Simulation summary

Crystal	Space group	System	Theory	Result	measured
triclinic NbGa3B2	P-1	spin polarisation off	r²SCAN	density 6.25 g/cm^3; cohesive energy per atom 4.90 eV atom⁻¹; total DOS at the Fermi energy 0.231 per eV per atom	-
cubic Sn16Ge	Fd-3m	spin polarisation off	r²SCAN	density 4.89 g/cm^3; cohesive energy per atom 3.26 eV atom⁻¹	-
monoclinic Zn2Fe7O12	C2/m	-	r2SCAN+U	density 5.29 g/cm^3; formation energy with respect to competing phases 12 meV/atom	-
tetragonal Cr3S4	I41/amd	-	r2SCAN+U	density 3.74 g/cm^3; formation energy with respect to competing phases 6 meV/atom; total DOS at the Fermi energy 0.03 per eV per atom	Cr3S4 (brezinaite, C2/m): density 4.12 g/cm³
theta-Al2O3	C2/m	-	r2SCAN+rVV10	density 3.64 g/cm^3; cohesive energy per atom 6.55 eV atom⁻¹	density 3.56 g/cm³ (θ, 293 K); Al2O3 (phase not stated): cohesive energy 3076 kJ/mol (298 K, enthalpy of atomisation at 298.15 K)
monoclinic Cu2WO6	Pc	-	r²SCAN	density 6.15 g/cm^3; formation energy with respect to competing phases 97 meV/atom; cohesive energy per atom 4.92 eV atom⁻¹	-
tetragonal Rh2NbSn	I4/mmm	-	r²SCAN	density 10.75 g/cm^3; formation energy with respect to competing phases 65 meV/atom; cohesive energy per atom 5.64 eV atom⁻¹; total DOS at the Fermi energy 0.56 per eV per atom	-
monoclinic AlZr3N5	C2/m	-	r²SCAN	density 5.36 g/cm^3; formation energy with respect to competing phases 38 meV/atom; cohesive energy per atom 6.69 eV atom⁻¹	-
monoclinic Cu2MoO3	P21/m	spin polarisation off	r²SCAN	density 5.91 g/cm^3; cohesive energy per atom 4.98 eV atom⁻¹; total DOS at the Fermi energy 0.187 per eV per atom	-
tetragonal Y2CuO4	I4/mmm	-	r²SCAN	density 5.90 g/cm^3; cohesive energy per atom 6.31 eV atom⁻¹	-
tetragonal Lu2AlWN5	P4/nmm	spin polarisation off	r²SCAN	density 8.93 g/cm^3; cohesive energy per atom 6.22 eV atom⁻¹	-
trigonal ScGa3O3	P-31m	-	r²SCAN	density 4.62 g/cm^3; formation energy with respect to competing phases 309 meV/atom; cohesive energy per atom 4.84 eV atom⁻¹; total DOS at the Fermi energy 0.09 per eV per atom	-
monoclinic Ti2VO6	P21	-	r2SCAN+U	density 4.36 g/cm^3; formation energy with respect to competing phases 16 meV/atom	-
rhombohedral Mn2GeWO6	R3	-	r2SCAN+U	density 7.17 g/cm^3; formation energy with respect to competing phases 124 meV/atom	-
monoclinic Ni2PdSnO5	Pm	-	r2SCAN+U+rVV10	density 7.19 g/cm^3; formation energy with respect to competing phases 86 meV/atom; total DOS at the Fermi energy 0.09 per eV per atom	-
Ta2ON2	P31m	-	r²SCAN	density 11.81 g/cm^3; formation energy with respect to competing phases 92 meV/atom; cohesive energy per atom 7.43 eV atom⁻¹	-